Within ωB97M-V/SMD//B3LYP-D4 with no outer waters, [Ni(C2H6NO)(H2O)4]+ in aqueous media (octahedral, triplet, ligand bound by 1 alcohol O and 1 amine N; ligand, in any protonation state: ethanolamine) is found to have a Wiberg bond order from Ni to the ligand's alcohol O of 0.28, a Ni–N(amine) Wiberg bond index of 0.23, a minimum Ni–water Wiberg bond order of 0.13 and a max Wiberg BO for Ni–aqua bonds of 0.14.